Formula	Symmetry	Case	Functional	Remark	Result
(110) facet of ZnF2	-	reaction Zn* + F* + HCOOH(g) → Zn(HCOO)* + HF(g) at a top Zn atom (originally bonded to 5 F), 1.65 nm² cell	HSE06-D3(BJ)//r2SCAN+rVV10	not checked against measurements	reaction energy of the ligand's uptake -0.54 eV
Co-substituted Ir(100) (one host atom replaced in the top layer)	-	-	rev-vdW-DF2	the real surface reconstructs, unlike this one	height of Co above the clean surface's top atoms -0.08 Å; displacement of Co from the lattice site 0.08 Å; distance from Co to the nearest Ir 2.58 Å; Bader charge of Co 0.36 e; change in the slab's magnetic moment 1.3 μB; largest displacement of a host atom 0.02 Å
freestanding (-111)-oriented monoclinic HfO2 (P21/c) thin film with a thickness of 5 cation layers	-	with 2 × (O replaced by 2 F) on each face per 44 Å² cell	r2SCAN+rVV10	not checked against measurements; the k-mesh can miss a band edge	ionisation energy (mean of both faces) 8.36 eV; electron affinity (mean of both faces) 3.67 eV; calculated band gap (counting any surface states) 4.69 eV
single Bi adatom on monolayer h-BN	-	unreacted with the surface	rev-vdW-DF2	the same calculation in r2SCAN+rVV10 missed its lab check	binding energy against the free atom (positive if bound) 0.18 eV
amorphous InGaZnO4	-	O atom (bonded to 1 Ga and 2 Zn; 3.46 Å from the defect) at interstitial H (charge -1; as a hydroxyl; nearest metals Zn at 2.5 Å, Ga at 2.6 Å, Ga at 2.6 Å, Zn at 2.7 Å and In at 3.0 Å)	r2SCAN	not checked against measurements; a learned potential made the glass; it may ionize in a larger cell; metals trap two of the electrons, and in HSE06 such forms are almost never as stable as charge +1; includes a lasting rearrangement of the glass; without the cell's charged background, about 0.2 eV higher per unit of positive charge; with the core hole its sign may differ	initial-state O 1s binding-energy shift (relative to its element's mean in the defect-free film) -0.70 eV; initial-state O 1s binding-energy shift (relative to the same atom without the defect) -0.15 eV
elementary step CH3CCCCH* + O* → CH2CCCCH* + OH* on Mo(110)	-	-	optB88-vdW//rev-vdW-DF2	the same calculation in rev-vdW-DF2 missed its lab check	activation barrier from the separately adsorbed reactants 1.66 eV
gaseous CrCp	-	name: (cyclopentadienyl)chromium	ωB97X-D3(BJ)	-	Hirshfeld charge on the Cr atom 0.36 e; Hirshfeld charge on the cyclopentadienyl ligand -0.37 e; Hirshfeld spin population on the Cr atom 4.72; Hirshfeld spin population on the cyclopentadienyl ligand 0.28
amorphous In2O3	-	O atom (bonded to 3 In; to 4 In without the defect; 1.74 Å from the defect) at interstitial H (charge -1; as a hydroxyl; nearest metals In at 2.6 Å, In at 2.7 Å, In at 2.8 Å, In at 2.8 Å and In at 3.1 Å)	r2SCAN	not checked against measurements; a learned potential made the glass; it may ionize in a larger cell; metals trap two of the electrons, and in HSE06 such forms are almost never as stable as charge +1; includes a lasting rearrangement of the glass; without the cell's charged background, about 0.2 eV higher per unit of positive charge; with the core hole its sign may differ	initial-state O 1s binding-energy shift (relative to its element's mean in the defect-free film) 0.43 eV; initial-state O 1s binding-energy shift (relative to the same atom without the defect) -0.07 eV
NH2/NH-terminated β-Si3N4(0001) (6.0 NH2 nm⁻², 6.0 NH nm⁻²)	-	reaction N-SiH(NMe2)2* + H → N-SiH(NMe2)* + HNMe2 (ligand's removal by a hydrogen atom; following N-H* + SiH(NMe2)3 → N-SiH(NMe2)2* + HNMe2; the grafted Si is bonded to one NH of the surface), 1.50 nm² cell	HSE06-D3(BJ)//r2SCAN+rVV10	not checked against measurements; the saddle covers only part of the step	activation barrier (from the adsorbed state) 0.18 eV; transition-state energy (relative to the separated reactants) 0.11 eV; reverse barrier (from the adsorbed products) 0.14 eV; overall barrier (largest rise from any state to a later one, desorption included) 0.18 eV
gaseous GaCl(OiPr)2	-	-	PBE0-D3(BJ)	-	dipole moment 2.13 D; HOMO energy -8.00 eV; calculated HOMO-LUMO gap 7.00 eV; zero-point energy 519.5 kJ/mol; standard entropy at 298 K 498 J/(mol K); harmonic wavenumber of the strongest infrared band 1150 cm-1
first intermediate in the aqueous cleavage of the Si-N bond of SiF3-N(SiH3)2 (a cluster model of silicon nitride) by two HF	-	3 further explicit waters, etchant at 1 mol/L, its parts already together, associative path; at this point: adduct	B3LYP-D4/C-PCM	-	Si-N distance (bond to the leaving group) 1.729 Å
orthorhombic tungsten diphosphide	Cmc2_1	r2SCAN structure, axes a < c < b	LAK + Boltzmann transport with a constant relaxation time	the same calculation in r2SCAN missed its lab check on Hall coefficients for a constant mean free path; a component's sign depends on the scattering that is assumed; so anisotropic that a polycrystal's value can lie far from the mean	ordinary weak-field Hall coefficient at 295 K (negative if electron-like) (field along a) -18.3 ×10⁻¹⁰ m³/C; ordinary weak-field Hall coefficient at 295 K (negative if electron-like) (field along b) -12.4 ×10⁻¹⁰ m³/C; ordinary weak-field Hall coefficient at 295 K (negative if electron-like) (field along c) -31.6 ×10⁻¹⁰ m³/C; ordinary weak-field Hall coefficient at 295 K (negative if electron-like) (averaged over directions) -20.8 ×10⁻¹⁰ m³/C
cubic titanium nitride	Fm-3m	substrate-free layer, 1.2 nm thick, parallel to the (110) plane, 8 atomic layers	RPBE on rescaled r2SCAN geometries	-	density of states at the Fermi level 0.512 states/(eV atom)
wurtzite Al0.67Sc0.33N doped with 8.33% Y on the cation sites	-	(0001) film at -1% biaxial strain, one quasi-random Al28Sc16Y4N48 cell, single domain	LDA	not checked against measurements	elastic constant C11 280 GPa; elastic constant C12 159 GPa; elastic constant C13 140 GPa; elastic constant C33 199 GPa; elastic constant C44 88 GPa
adsorbate-free Co(0001)	-	band of the antisymmetric deformation of CH3 bonded to C (2 modes per cell) at the reacting site after the step EtSH → SEt* + H* (EtSH dissociates at a bond to H), 0.8 nm² cell	r2SCAN+rVV10	such values missed their lab check in r2SCAN+rVV10; the product may have lower forms	harmonic wavenumber of the band's lowest mode 1463 cm-1; harmonic wavenumber of the band's highest mode 1474 cm-1
gaseous V(OiPr)2⁺	-	triplet, cation of: diisopropoxovanadium	B2GP-PLYP-D3(BJ)//ωB97X-D3(BJ)	the singlet is spin-contaminated, so the true gap is probably about twice this	electronic energy of the singlet relative to the triplet 0.37 eV